Task: estimate the r2SCAN+rVV10 result for RbLiScBr5 in C2/c.
Answer: effective mass of electrons at an angle of 2° to the crystallographic c axis 1.1 m₀, effective mass of electrons at an angle of 2° to the normal of the (100) plane 10 m₀ and electron m* (∥ b) 30 m₀

Q: What does r²SCAN give for CmCl₃ in P6₃/m?
A: The me* in the ab plane is 46 m₀.

Q: What does r2SCAN+rVV10 give for Tl₂SmErS₄ in P2/m?
A: The electron effective mass at 7° from [101] is 0.72 m₀, the electron effective mass at 14° from [101̄] is 1.1 m₀ and the electron m* (∥ b) is 1.3 m₀.

Task: estimate the r2SCAN+U result for Li₄CoMnO₆ in C2.
Answer: electron effective mass at 2° from [101] 8.5 m₀ and electron m* (∥ b) 27 m₀